Simulation summary

orthorhombic B3NP2 [Imm2, #44]
functional: PET-OMAD-S (machine-learned potential)
Voigt–Reuss–Hill shear modulus: 166.9 GPa
E_VRH: 392.5 GPa
Hill-averaged Poisson ratio: 0.176
empirically predicted hardness H_V: 25.20 GPa
polycrystalline longitudinal sound velocity: 11.60 km/s
polycrystalline transverse sound velocity: 7.276 km/s

Ti2MnFe [P4/mmm]
functional: SevenNet-l3i5 (machine-learned potential)
lowest q = 0 optical phonon frequency ν_opt (minus sign if imaginary): 186.4 cm⁻¹